Calculated properties

AlIn3P4 [P-43m] (-3% uniaxial strain along [111]) was studied in DFT (PBEsol) (remark: doubtful), where its average electronic part of the relative permittivity equals 10.25 and its n_avg (long-wavelength limit, mean over directions) equals 3.201.

Ag2ZnI4 [P-42m] was studied in DFT (PBEsol) (remark: without LO-TO splitting), where its highest-frequency Γ mode without LO–TO splitting equals 175 1/cm.

Ca3VO4 [P2/c] was studied in HISS, where its average volume per atom equals 12.6 Å^3/atom.

ordered Mg0.4Cd0.6S [I-4m2, #119] was studied in PET-OMAD-S (machine-learned potential), where its C44 equals 24.77 GPa, its isotropic Poisson ratio (VRH) equals 0.368, its polycrystalline longitudinal sound velocity equals 4.604 km/s, its polycrystalline transverse sound velocity equals 2.103 km/s and its Debye temperature (elastic) equals 245.3 K.